Computed values

DFT (r2SCAN) run on La2Mg3N4 [P21/m] finished: net magnetic moment μ = 0.00 μB/atom
r2SCAN+rVV10 run on BiCuInSe4 [P21/m] finished: net magnetic moment μ = 0.00 μB/atom
DFT (r2SCAN) run on Na2La2TaV3O12 [C2] finished: calculated electronic band gap = 0.18 eV
r2SCAN+rVV10 run on Mn3S4 [P-1] finished: calculated electronic band gap = 0.00 eV
r2SCAN+U+rVV10 run on Sr4Mn2NCl9 [I-42m] finished: bulk modulus B0 = 43 GPa
r2SCAN+rVV10 run on Li2HgSnSe4 [Pmn21], (010) slab finished: E_surf = 0.29 J/m^2
DFT (r2SCAN) run on GaRhF6 [P21/c] finished: net magnetic moment μ = 0.00 μB/atom
hybrid DFT (HSE06) run on SbO(AsO4) [P212121] finished: calculated electronic band gap = 3.97 eV
DFT (r2SCAN) run on YBeVO4 [P21/m] finished: net magnetic moment μ = 0.00 μB/atom
DFT (r2SCAN) run on ZrTi3CrMn3Fe4 [R3m] finished: net magnetic moment μ = 0.87 μB/atom
DFT (r2SCAN) run on Mg2TaO4 [Cm], non-spin-polarized finished: cell volume per atom = 11.3 Å3/atom
DFT (r2SCAN) run on Ca2RhSi [P21/c] finished: calculated electronic band gap = 0.00 eV
r2SCAN+rVV10 run on YSnON [R3m] finished: enthalpy of formation = -1.74 eV atom⁻¹
DFT (PBEsol) run on BaCoN [Cmcm] finished: net magnetic moment μ = 0.00 μB/atom
DFT (r2SCAN) run on TiSi3 [P21/c] finished: cell volume per atom = 15.8 Å3/atom
r2SCAN+rVV10 run on HgThMoSe6 [Pc] finished: enthalpy of formation = -0.88 eV atom⁻¹
DFT (r2SCAN) run on Y2Be2ZrO7 [C2/c], (10-2) surface finished: E_surf = 0.98 J/m^2
r2SCAN+U run on Li7Mn20O40 [Cm] finished: enthalpy of formation = -1.99 eV atom⁻¹
DFT (r2SCAN) run on BaSiBi2 [P-1] finished: enthalpy of formation = -0.50 eV atom⁻¹
diffusion Monte Carlo on cohesion (with LDA's fixed nodes, against r2SCAN) run on ScSiTe3 [R-3] finished: DMC correction to the cohesive energy = 0.04 eV atom⁻¹
DFT (r2SCAN) run on W3Ni [P-1] finished: cell volume per atom = 14.5 Å3/atom
r2SCAN+rVV10 run on ScSn2Bi3 [R3m] finished: volumetric mass density = 7.64 g/cm³, formation energy ΔEcp relative to the most competing phases = 178 meV/atom, cohesive energy Ec = 3.24 eV atom⁻¹, DOS at EF = 0.17 per eV per atom
DFT (r2SCAN) run on Mo9Ge [P21/m] finished: net magnetic moment μ = 0.00 μB/atom
r2SCAN+U run on NiWSiO6 [P1] finished: maximum local magnetic moment = 1.70 μB, saturation magnetic polarisation Js = 0.00 T, ferromagnetic stabilization energy relative to the lowest competing magnetic order = -6 meV per magnetic atom
PBEsol+DMFT at 600 K with a fixed double counting run on Sc2VN3 [P-3m1], double counting: fixed, bands: pbesol, kelvin: 600 finished: magnetic-ion character at the poorer band edge in DMFT, set to 0 if gapless or if a wide band determines the gap = 0.00 %
DFT (r2SCAN) run on VPdSi [Pnma] finished: maximum local magnetic moment = 1.90 μB, saturation magnetic polarisation Js = 0.00 T, absolute value of the spin polarization at EF = 0.00 %, ferromagnetic stabilization energy relative to the lowest competing magnetic order = -139 meV per magnetic atom
r2SCAN+rVV10 run on ZrRuF8 [P21/c] finished: cell volume per atom = 12.0 Å3/atom
DFT (r2SCAN) run on NiZn2Al [Pm] finished: cell volume per atom = 13.1 Å3/atom
r2SCAN+D4 run on NbO2I [Pnma] finished: volumetric mass density = 5.34 g/cm³, formation energy ΔEcp relative to the most competing phases = -18 meV/atom
r2SCAN+rVV10 run on Cu3AsTe4 [Cm], (201) slab finished: E_surf = 0.37 J/m^2
hybrid DFT (HSE06) run on Mg2RhH5 [P4/nmm] finished: calculated Eg^dir = 2.52 eV
r2SCAN+U run on NiSc2O5 [P21/m] finished: cell volume per atom = 11.0 Å3/atom